Calculated properties

formula & symmetry & system & theory & remark & result \\
\hline
PtSn2Nb2S10 & Cm & - & HISS & doubtful & electron effective mass m* 0.70 mₑ \\
Ti2GaC MAX phase & P63/mmc & Ge incorporated on the C sublattice, 1 in every 8 substituted & r²SCAN & - & lattice constant a 3.124 Å; length of lattice vector c 13.39 Å; mean dopant–neighbour distance over the 6 closest atoms 2.341 Å; per-atom volume change ΔV/V_0 3.932 % \\
TiCoGe & Pnma & (100) surface, 12.3 Å film & HSE & - & theoretical bandgap 0.0 eV \\
Ti4P3 & I-43d & As incorporated on the P sublattice, 1 in every 12 substituted & GGA-PBEsol & - & ΔE_sub 0.8 eV \\